Computed values

| compound | system | method | remark | result |
|---|---|---|---|---|
| gaseous IrCp(NCMe)⁺ | doublet, cation of: (acetonitrile)(cyclopentadienyl)iridium | ωB97X-D3(BJ) | - | shortest central atom–ligand distance d(Ir–C) 2.115 angstrom; longest Ir(center)–C(ligand) distance 2.219 angstrom; Ir-N internuclear distance 2.014 angstrom; angle between the Ir–Cp centroid vector and the Ir–N bond 142 deg |
| gaseous IrCp(N2)⁻ | doublet, anion of: (cyclopentadienyl)(dinitrogen)iridium | ωB97X-D3(BJ) | - | shortest central atom–ligand distance d(Ir–C) 2.242 angstrom; longest Ir(center)–C(ligand) distance 2.302 angstrom; central atom–ligand distance d(Ir–N) 1.850 angstrom; angle between the Ir–Cp centroid vector and the Ir–N bond 155 deg |
| gaseous Ir(EtCp)(cod)⁻ | doublet, anion of: (1,5-cyclooctadiene)(ethylcyclopentadienyl)iridium | ωB97X-D3(BJ) | the ion is at best metastable | shortest central atom–ligand distance d(Ir–C) 2.095 angstrom; longest Ir(center)–C(ligand) distance 2.863 angstrom; EtCp-Ir-cod angle 176 degrees |